Simulation summary

Task: estimate the r²SCAN result for Ti3Nb3Si2 (R32).
Answer: unscreened Drude ħω_p 3.46 eV, minimum unscreened ħω_p over polarizations 3.38 eV, lowest-energy plasmon 18.71 eV, plasmonic FOM (−Re ε/Im ε) at 633 nm 0.02, fraction of incident sunlight absorbed by an opaque specimen 38 % and luminous transmittance T_lum for a 10 nm thin film 19 %

Q: What does r2SCAN+rVV10 give for La2IrBr (R-3m)?
A: The unscreened Drude ħω_p is 2.43 eV, the minimum unscreened ħω_p over polarizations is 1.09 eV, the lowest-energy plasmon is 5.45 eV, the fraction of incident sunlight absorbed by an opaque specimen is 60 %, the luminous transmittance T_lum for a 10 nm thin film is 61 % and the width of the photon-energy range with hyperbolic dispersion is 0.00 eV.